Calculated properties

At the r2SCAN level, Sr2HfZrO6 (space group Cm) shows a highest zone-centre vibration of the computed cell of 659.2 cm⁻¹ and an energy of mixing from SrZrO3 and SrHfO3 in the C2/m structure of 0.231 meV/atom. At the LDA level, tetragonal Ca$_2$InGaN$_2$ (space group P4mm, tetragonal) shows an energy of formation of -0.89 eV/atom. At the PBEsol+SOC level, Sn2MoSiO6 (space group R3) shows a net moment of 0.20 μB/atom. At the MACE-MPA-0 (machine-learned potential) level, trigonal GaPbIO$_6$ (space group P312, trigonal) shows a volume of 14.6 Å³/atom. According to PBEsol, trigonal Cs$_3$NaMoWO$_8$ (space group P3m1, trigonal) ((0001) biaxial strain, ε = -1%) has a static permittivity of 8.8. At the PET-OMat-S (machine-learned potential) level, tetragonal ZrNbGa$_2$Sb$_2$ (space group P4mm, tetragonal) shows a bulk modulus of 94 GPa. At the HSE06 level, triclinic Cd$_4$Zn$_2$Se$_2$Te$_3$S (space group P1, triclinic) (+2% biaxial strain in (100), no Poisson relaxation) shows a mean distance to the nearest neighbour of 2.578 Å, a shortest distance from Zn to its first shell of neighbours of 2.403 Å and a longest distance from Zn to its first shell of neighbours of 2.735 Å. According to LDA, monoclinic PbSi$_4$C$_3$Ge$_2$ (space group Cm, monoclinic) has a density of states within about 0.2 eV of the Fermi level of 0.108 states/eV per atom. At the HSE06 level, elpasolite Cs2LiYCl6 (space group Fm-3m) shows a lattice constant a of 10.55 Å, a density of 3.251 g/cm³ and a mean distance to the nearest neighbour of 2.853 Å. In the lab, it shows a = 10.479 Å (elpasolite (cubic K2NaAlF6 type), powder X-ray diffraction) and a density of 3.31 g/cm³. At the LDA level, cubic W$_3$Ru (space group Pm-3n, cubic) shows a density of states within about 0.2 eV of the Fermi level of 1.017 states/eV per atom. At the r2SCAN+D3(BJ) level, AgZnScSe3 (space group Cm) (remark: doubtful) shows a hole mass (harmonic mean over directions) of 0.689 m_e. According to PBEsol, tetragonal WIr$_2$In (space group P4/mmm, tetragonal) has a lattice constant a of 2.854 Å, a lattice constant c of 7.669 Å, a density of 18.15 g/cm³ and a mean distance to the nearest neighbour of 2.740 Å. At the LDA level, cubic V$_3$Te (space group Pm-3m, cubic) shows a volume of 14.3 Å³/atom. At the AM05 level, tetragonal InBSb$_2$ (space group P-4m2, tetragonal) (ε = +2% along [100], all other strain components zero) shows a calculated band gap of 0.00 eV. At the TPSSh level, orthorhombic LiNaNb$_2$O$_6$ (space group Pmm2, orthorhombic) shows a calculated smallest direct gap of 2.937 eV. At the HSE06 level, tetragonal Ca$_2$PdInN (space group P4/mmm, tetragonal) shows a bulk modulus of 70 GPa. According to LDA, Sb3AsO2S4 (space group Cm) (remark: doubtful: it includes the strain energy of another functional's geometry) has an energy of mixing from As2OS2 and Sb2OS2 in the Cmc21 structure of 23.08 meV/atom. According to PBEsol, monoclinic Ag$_2$ZnSiSTe$_3$ (space group Cm, monoclinic) has an elastic Debye temperature of 195.4 K. At the vdW-DF3-opt1 level, tetragonal Be$_2$Mg$_2$SeTe$_3$ (space group P-4m2, tetragonal) shows a mean electron mass of 0.31 m_e. According to r2SCAN, monoclinic Ba$_3$SrAu$_2$O$_4$I$_2$ (space group Cm, monoclinic) has a volume of 27.8 Å³/atom. At the HLE16 level, monoclinic Sr$_2$ZnO$_2$Br$_2$ (space group C2/m, monoclinic) shows a mean electron mass of 0.50 m_e. At the r2SCAN level, L12 Fe$_3$Ga ([001]–[110] shear strain: +4.5%) shows a lowest optical phonon at the zone centre (negative if imaginary) of 196.0 cm⁻¹. According to PBEsol, tetragonal AgAu$_2$PS$_4$ (space group I-42m, tetragonal) has a volume of 20.6 Å³/atom. At the PBEsol level, monoclinic AlGa$_{11}$ (space group Cm, monoclinic) shows a volume of 21.7 Å³/atom.